Simulation summary

compound & space group & system & theory & density of states N(E) averaged over approximately EF ± 0.2 eV [states/eV per atom] \\
\hline
Ag3Sn & I4/mmm, No. 139 & (100) face, 6.3 Å slab & r²SCAN+D3(BJ)-ATM & 0.377 \\